compound  system  functional  remark  ionization potential [eV]
MoSSe  2D sheet, +3% biaxial strain in its plane  PBEsol  -  5.58
BiSb3Te6  2D sheet  revPBE  -  4.51
Al2BN3  sheet  PBE+D3  -  5.35
S3SeSn2  2D sheet  rVV10  doubtful  6.57
Mn2PAsS6  sheet  PBE  doubtful  4.81
GeSb2Se4  sheet  LDA  doubtful  5.75
Bi2S4Zn  2D sheet  PBEsol  -  6.02
molybdenum disulphide  2D sheet, +2% uniaxial strain along a shortest lattice vector  r²SCAN  -  6.06
tin(II) sulfide  2D sheet  HSE06@PBE  -  4.61
MoSeTe  2D sheet, +1% biaxial strain in its plane  HSE06  doubtful  5.96
In8SSe5Te2  2D sheet  PBEsol  -  5.82
GaIn3S4  2D sheet, -0.5% biaxial strain in its plane  r²SCAN  doubtful  6.73
arsenic selenide  2D sheet  PBE+D3  -  5.43
Mo2SSe3  sheet, +4% uniaxial strain along a shortest lattice vector  rev-vdW-DF2  doubtful  5.36
SnSe2  sheet, +3% biaxial strain in its plane  PBE  -  6.28
HfS4Sn  2D sheet  HSE06  -  7.27
indium monoselenide  2D sheet  HSE06@PBE  -  6.38
GeS2Se2Sn  2D sheet  PBEsol  doubtful  6.07
SSeSn  2D sheet  PBEsol  doubtful  6.29
Mo2S3Te  2D sheet, -1.5% biaxial strain in its plane  r²SCAN  -  5.45
HfPt3Se8  sheet, +0.8% biaxial strain in its plane  PBE  -  5.51
platinum(IV) sulfide  2D sheet  LDA  -  6.26
BSb  sheet, +3.6% biaxial strain in its plane  r²SCAN  -  4.83
SeTeV  2D sheet  AM05  -  5.18